First-principles data

With r2SCAN+rVV10, we obtain for HfSe2S (10-1) (space group P21/m) (S termination above 2 Se) an occupied surface-state energy referenced to the valence band top of 0.19 eV and a scalar surface stress ½ Tr f (positive if tensile) of 0.0 N/m.
Calculations on the (100) surface of BiAl2S4 (space group P4/nnc) (ending in 2 S over BiAl2) with r2SCAN yield an occupied surface-state energy referenced to the valence band top of 0.35 eV, an offset of the empty surface band minimum below the bulk CBM of 0.56 eV and a scalar surface stress ½ Tr f (positive if tensile) of 0.3 N/m.